Calculated properties

rhombohedral SrCoMnN2 (R3) by r²SCAN => cell volume per atom 14.1 Å^3/atom
orthorhombic BaNi2Al (Cmmm) by r²SCAN => cell volume per atom 21.9 Å^3/atom
MgAuInSe2 (P21/m) by r2SCAN+rVV10 => cell volume per atom 23.0 Å^3/atom
monoclinic GaTi2TaO8 (P2/c) by r2SCANh => cell volume per atom 10.4 Å^3/atom
Th14Hf7TiO44 (P1) by r²SCAN => cell volume per atom 13.8 Å^3/atom
monoclinic WMoO5 (P21) by r2SCAN+rVV10 => cell volume per atom 11.5 Å^3/atom
cubic SrLaGaTcO6 (P-43m) by HSE => cell volume per atom 12.0 Å^3/atom
PbGeTe2 (R3m), no spin by r2SCAN+rVV10 => cell volume per atom 30.6 Å^3/atom